Calculated properties

r2SCAN on HSE06 geometries run on baddeleyite-type HfO2, hafnium-site titanium neighboring oxygen-site nitrogen, charge 0, spin 1/2, on the O site with 3 Hf at a mean 2.08 Å, about C1 symmetry, nucleus: Ti with 6 O at 1.87 to 2.29 Å and 1 N at 1.95 Å, part of the defect, 1.95 Å from the atom with the most spin (remark: this charge is never the stable one) finished: ∫(ρ↑ − ρ↓) dV over the atom's Voronoi cell = -0.029 electrons
r2SCAN on HSE06 geometries run on 4H-SiC, silicon-site mercury, 4H polytype, charge -1, spin 1/2, on the hexagonal site of Si, about C1 symmetry, nucleus: C with 3 Si at 1.82 to 1.85 Å and 1 Hg at 2.17 Å, 3.51 Å from the atom with the most spin finished: ∫(ρ↑ − ρ↓) dV over the atom's Voronoi cell = 0.181 electrons